formula  symmetry  system  theory  remark  transverse Lorentz-force magnetoresistance Δρ/ρ (mean over three axes, B × MFP = 100 T nm) [%]  transverse Lorentz-force magnetoresistance Δρ/ρ (mean over three axes, B × MFP = 1000 T nm) [%]  ordinary (orbital) longitudinal magnetoresistance averaged over three axes at a field–mean-free-path product of 100 T nm [%]  ordinary (orbital) longitudinal magnetoresistance averaged over three axes at a field–mean-free-path product of 1000 T nm [%]
TaNiP (tantalum nickel phosphide)  Pnma, no. 62  structure optimized with r2SCAN, axes chosen so that c > a > b  r2SCAN + Boltzmann transport with a constant mean free path  not checked against measurements  7.1  190  3.9  45
simple cubic Sb  -  geometry optimized at the r²SCAN level  r2SCAN + Boltzmann transport with a constant mean free path  not checked against measurements; without dispersion, so weakly bound layers or chains may lie too far apart; the lattice has imaginary phonons at 295 K in one or more functionals  0.89  23  0.16  3.9